First-principles data

HSE06+SOC run on AlGeO₃ (P-31m), p-type transport finished: Seebeck coefficient at 900 K (doping 1e+18 per cm³) = 663 μV/K, Seebeck coefficient at 900 K (doping 1e+19 per cm³) = 465 μV/K, Seebeck coefficient at 900 K (doping 1e+20 per cm³) = 277 μV/K, Seebeck coefficient at 900 K (doping 1e+21 per cm³) = 141 μV/K
HSE06+SOC run on NaLi₂BP₂O₈ (P-1), electron transport finished: Seebeck coefficient at 900 K (doping 1e+18 per cm³) = -565 μV/K, Seebeck coefficient at 900 K (doping 1e+19 per cm³) = -368 μV/K, Seebeck coefficient at 900 K (doping 1e+20 per cm³) = -181 μV/K
r²SCAN+SOC run on SrV2O6 (Pnma), holes (remark: The holes are so heavy that they may hop rather than move in bands, which the calculation assumes) finished: Seebeck coefficient at 900 K (doping 1e+18 per cm³) = 901 μV/K, Seebeck coefficient at 900 K (doping 1e+19 per cm³) = 703 μV/K, Seebeck coefficient at 900 K (doping 1e+20 per cm³) = 505 μV/K, Seebeck coefficient at 900 K (doping 1e+21 per cm³) = 308 μV/K
HSE06+SOC run on AgHg₂InTe₄ (I-42m), electron transport finished: Seebeck coefficient at 900 K (doping 1e+18 per cm³) = -139 μV/K, Seebeck coefficient at 900 K (doping 1e+19 per cm³) = -113 μV/K
HSE06 run on HoHO (holmium hydride oxide) (F-43m), electron transport finished: Seebeck coefficient at 900 K (doping 1e+18 per cm³) = -752 μV/K, Seebeck coefficient at 900 K (doping 1e+19 per cm³) = -554 μV/K, Seebeck coefficient at 900 K (doping 1e+20 per cm³) = -358 μV/K, Seebeck coefficient at 900 K (doping 1e+21 per cm³) = -181 μV/K
HSE06+SOC run on monazite-type calcium sulfate, p-type transport (remark: The holes are so heavy that they may hop rather than move in bands, which the calculation assumes) finished: Seebeck coefficient at 900 K (doping 1e+18 per cm³) = 836 μV/K, Seebeck coefficient at 900 K (doping 1e+19 per cm³) = 638 μV/K, Seebeck coefficient at 900 K (doping 1e+20 per cm³) = 440 μV/K, Seebeck coefficient at 900 K (doping 1e+21 per cm³) = 241 μV/K
r²SCAN+SOC run on Ge₂AsS₂ (C2/m), electron transport (remark: The undoped crystal's own electrons and holes change the coefficient by 10 μV/K or more up to 10²¹ per cm³ at 300 K, up to 10²¹ at 600 K and up to 10²¹ at 900 K, and the second set's often at heavier doping and lower temperature too. Those values, of which some even have their sign reversed, hang on the overlap, and on giving electrons and holes the same relaxation time. r2SCAN can close a real gap. HSE06 gives these bands no gap) finished: Seebeck coefficient at 900 K (doping 1e+18 per cm³) = 15 μV/K, Seebeck coefficient at 900 K (doping 1e+19 per cm³) = 15 μV/K, Seebeck coefficient at 900 K (doping 1e+20 per cm³) = 16 μV/K, Seebeck coefficient at 900 K (doping 1e+21 per cm³) = 24 μV/K
r²SCAN+SOC run on Ba₂SiTe₄ (P2₁/m), electron transport finished: Seebeck coefficient at 900 K (doping 1e+18 per cm³) = -644 μV/K, Seebeck coefficient at 900 K (doping 1e+19 per cm³) = -449 μV/K, Seebeck coefficient at 900 K (doping 1e+20 per cm³) = -253 μV/K, Seebeck coefficient at 900 K (doping 1e+21 per cm³) = -86 μV/K